First-principles data

Formula, Symmetry, System, Method, Remark, Result
monoclinic HfO2, -, "mercury-for-hafnium substitution (HgHf), total spin moment of 1 μB in the -3 charge state and 0 μB in the -4 charge state, with a metastable structure in the -4 charge state", HSE, one charge is never the lowest (negative U); one vibration describes it poorly; such values missed their lab check, "S_HR in charge state -3, from the geometry of charge state -4 120; effective phonon energy ħΩ in charge state -3, along the -3/-4 configuration coordinate 14 meV; S_HR in charge state -4, from the geometry of charge state -3 68; effective phonon energy ħΩ in charge state -4, along the -3/-4 configuration coordinate 18 meV"
α-quartz SiO2, P3221, "vacancy–boron complex (VO–BSi), total spin moment of 0 μB in the +1 charge state and 1 μB in the 0 charge state, with a metastable structure in the 0 charge state", DD-r2SCAN, one vibration describes it poorly; from an extrapolated curve; such values missed their lab check, "S_HR in charge state 0, from the geometry of charge state +1 220"
β-Si3N4, P63/m, "carbon interstitial (C_i), total spin moment of 1 μB in the +1 charge state and 2 μB in the 0 charge state, with a metastable structure in the 0 charge state", HISS, one vibration describes it poorly; from an extrapolated curve; such values missed their lab check, "S_HR in charge state 0, from the geometry of charge state +1 70"